First-principles data

According to PET-MAD-S 1.6 (machine-learned potential), PbCdSn2Se4 (C2/m) has an incompressibility of 46 GPa.

According to PET-OMat-S (machine-learned potential), CaPb4Te4Se (I4/m) has an incompressibility of 38 GPa.